r2SCAN on HSE06 geometries run on beta-Si₃N₄, P_Si–Hᵢ pair, charge -1, spin 1/2, about C1 symmetry, nucleus: N with 3 Si at 1.72 to 1.74 Å, 3.0 Å from the atom with the most spin (remark: this charge is never the stable one) finished: ¹⁴N quadrupole coupling constant e²qQ/h = -2.41 MHz, Voronoi spin population of the atom = 0.046 electrons